DFT results

Task: estimate the r2SCAN result for ZrTiSe4 in C2/m (remark: doubtful: the gap is so narrow that the bands may be crossed or inverted).
Answer: calculated band gap 0.1 eV